Computed values

Crystal & Symmetry & Case & Method & Electron work function [eV] \\
\hline
Ni$_{4}$GeAs (101) surface & P2$_{1}$/m & spin polarisation off & r²SCAN & 4.77 \\